CsKCd2OSe2 in Cm by LDA -> mean electron effective mass 0.19 electron masses
LaTaN2O in #26 by PBEsol -> mean electron effective mass 0.51 electron masses
Mo5S6Se4 in Cm by GFN1-xTB (tight binding) (remark: doubtful: it relaxed to a cell whose proportions differ from the given one's by over 8%) -> mean electron effective mass 0.89 electron masses
In3P2As in #31 by LMBJ -> mean electron effective mass 0.09 electron masses
KBaHgBi in #216 by MN15-L -> mean electron effective mass 0.19 electron masses
Ag2CdTiS2Se2 in #42 by HSE06 -> mean electron effective mass 0.90 electron masses
PTaO4 in #38 by r²SCAN -> mean electron effective mass 1.35 electron masses
Rb2NaRhF6 in #225, using the K2NaRhF6 cell parameters by LDA -> mean electron effective mass 1.75 electron masses
Cs2KCo3Se6 in #12 by PBEsol+U (remark: doubtful) -> mean electron effective mass 0.35 electron masses
CsClF2 in #58 by LDA (remark: doubtful) -> mean electron effective mass 2.84 electron masses
Ag2CdSiS2Se2 in #42 by TASK -> mean electron effective mass 0.22 electron masses
Al4AsSb3 in #156 by LDA -> mean electron effective mass 0.12 electron masses
Zr4Fe2Pt2Bi3Sb in #5 by PBEsol (remark: doubtful) -> mean electron effective mass 2.01 electron masses
CdPb3Se3Te in #160 by v2-sregTM -> mean electron effective mass 0.45 electron masses
Al3PO7 in #160 by r²SCAN -> mean electron effective mass 0.43 electron masses
SrCaIn4O8 in #216 by BLYP -> mean electron effective mass 0.31 electron masses